Simulation summary

InP in F-43m, antiphase boundary on (110), after sliding sideways from the ideal structure, under 2% tensile biaxial strain in the plane by PBEsol on r2SCAN geometries (remark: not checked against measurements) → fault energy 360 mJ/m²
adsorbate-free Si(100) with buckled Si-Si dimers in a p(2×2) arrangement, surface Si atom (bonded to 3 Si, and to Si of the adsorbate; 0.3 Å below the adsorbate-free surface's top heavy atom; one of 2 alike) beside reacted Si2H6 (split into 2 × SiH3 (on Si)), areal coverage of 0.85 per square nanometer by r2SCAN+rVV10 (remark: other products may be lower) → shortest bond length Si-Si 2.37 Å, longest bond length Si-Si 2.41 Å, bond length Si-Si (to the adsorbate) 2.34 Å
P42/nmc tetragonal Hf0.5Zr0.5O2, Gd on 6.25% of cation sites, compensating O vacancies on 1.56% of O sites, epitaxially strained to the (111) plane of the polar phase at +2% biaxial strain, in its own lowest-energy orientation, single Hf15Zr15Gd2O63 SQS by HSE06 on r2SCAN+rVV10 geometries (remark: not checked against measurements; the tetragonal cell is distorted, and is tetragonal only on average; 4f levels left out) → highest filled level relative to the polar Pca21 film's (aligned at the anions) 0.08 eV, lowest empty level relative to the polar Pca21 film's (aligned at the anions) 0.72 eV
InGaZnO4 with an amorphous structure, O atom (bonded to 1 In, 1 Ga and 1 Zn; 2.84 Å from the defect) at an O vacancy (charge 0; the missing O was bonded to 1 Ga and 2 Zn; nearest metals Zn at 1.6 Å, Ga at 1.7 Å, Zn at 1.8 Å, Zn at 2.7 Å and Zn at 3.3 Å) by LAK on r2SCAN geometries (remark: such values missed their lab check; a learned potential made the glass) → quadrupole coupling C_Q of ¹⁷O 2.92 MHz
layered hexagonal (held flat) AlN with Gd on 33.3% of the cation sites, stress-free, one quasi-random Al32Gd16N48 cell by r2SCAN+rVV10 (remark: not checked against measurements) → lattice constant a 3.528 Å, lattice constant c 4.664 Å
In4AsP3 in P-43m, F incorporated on the P sublattice, ordered alloy by r2SCAN+rVV10 with HSE06 band edges → transition level above valence band (+2/0) 0.42 eV, transition level below conduction band (+2/0) 0.73 eV
bixbyite diindium trioxide, Ti incorporated on the In sublattice, In(C2) site, q = +1 by HSE06 hybrid DFT → on-site force constant of Ti (softest direction) 18.7 eV/Å², on-site force constant of Ti (intermediate direction) 19.6 eV/Å², on-site force constant of Ti (stiffest direction) 20.2 eV/Å²
Ni2Al3 in P-3m1, O at a vacancy trap on the Ni sublattice, O at a site neighboring 4 Al by r2SCAN meta-GGA (remark: rough, from a coarse k-mesh) → relaxation volume 0.0 Å³
first TS of Sn-O cleavage (SnO2 cluster model Sn(OH)3-OSn(OH)3, etching species F⁻, aqueous), no further explicit waters, etchant at 1 mol/L, a path on which the metal first binds the new group; at this point: Sn-F forms by B3LYP-D4/C-PCM → Sn-O distance (bond to the leaving group) 1.976 Å, magnitude of the imaginary frequency 70 cm-1, Sn-F distance (forming bond) 3.142 Å, angle between the forming bond and the bond to the leaving group 88 degrees
Ge–O bond cleavage in GeF3-OGe(OH)3 (a cluster model of GeO2) by HF2⁻ in aqueous solution, 3 additional explicit H₂O, etchant at 1 mol L⁻¹, alternative pathway (associative) rather than the lowest found by ωB97M-V/C-PCM//B3LYP-D4 (remark: this method missed its lab check; rough, as a constrained structure stands in for a saddle) → Gibbs energy barrier at 25 °C (largest rise from the reactants or any minimum reached first) 45.8 kJ/mol
an isolated pair of neutral Sc and Zn atoms, lowest electronic state found by scalar-relativistic r2SCAN → highest occupied orbital energy (1.8 Å apart) -3.59 eV, highest occupied orbital energy (2 Å apart) -3.63 eV, highest occupied orbital energy (2.2 Å apart) -3.69 eV, highest occupied orbital energy (2.4 Å apart) -3.44 eV, highest occupied orbital energy (2.6 Å apart) -3.22 eV
breaking of the germanium–silicon bond of Ge(OSiH3)(SiH3)2-SiH3, a cluster mimicking SiGe covered by its native oxide, by the OH⁻ ion in water, microsolvated by 3 extra waters, 1 mol/L etchant, associative route by LC-ωPBE-D3(BJ)/SMD//B3LYP-D4 (remark: this method missed its lab check; no saddle was found, so a constrained structure stands in for it) → Gibbs energy of the second transition state relative to the separated reactants (Ge-Si breaks, 25 °C) 115.8 kJ/mol
bare Ru(0001), reaction [C5H6O2]H* + Ru(EtCp)(dmpd) → [C5H6O2]Ru(EtCp)* + Hdmpd (Ru(EtCp)(dmpd) = (2,4-dimethylpentadienyl)(ethylcyclopentadienyl)ruthenium) at a full inhibitor layer of acetylacetone (enol) (bound by Hacac → C5H7O2* + ½ H2; 2.5 per nm²), less one molecule per cell,, 1.57 nm² cell, gas at 10 Pa by transition-state theory on optB88-vdW//r2SCAN+rVV10 (remark: not checked against measurements; with estimated vibrations) → log10 of the rate constant of the reaction from the adsorbed state in s⁻¹ (250 °C) -4.9
polar o-ZrO2 co-doped on the cation sublattice with In (6.25%) and Nb (6.25%), at zero stress, one Zr28In2Nb2O64 SQS realization, spatially uniform switching, roles of polar and spacer layers exchanged by r2SCAN meta-GGA (remark: the same calculation in r2SCAN+rVV10 missed its lab check; another path to the same state is lower; real films switch at far lower fields) → intrinsic coercive field from the path's steepest slope (forward) 10.5 MV/cm, intrinsic coercive field from the path's steepest slope (backward) 10.4 MV/cm
Al vacancy on Al-terminated D513 Cu2Al3(0001), bulk-truncated surface by RPBE + transition-state theory with r2SCAN vibrations (remark: the same calculation in r2SCAN missed its lab check on pure metals' adatoms; another, rearranged cut of this plane is lower; this ideal face wouldn't be stable in equilibrium) → log10 of the defect's own diffusion coefficient in cm²/s at 300 °C -6.8, log10 of the surface mass-transport diffusivity δD in cm³/s at 100 °C (stoichiometric crystal) -31.7, log10 of the surface mass-transport diffusivity δD in cm³/s at 300 °C (stoichiometric crystal) -23.6, log10 of the surface mass-transport diffusivity δD in cm³/s at 400 °C (stoichiometric crystal) -21.4
the gas-phase dissociation InMe2(nPr) → InMe(nPr) + CH3 by B2GP-PLYP-D3(BJ)//ωB97X-D3(BJ) (remark: not checked against measurements) → bond dissociation energy at 0 K 2.62 eV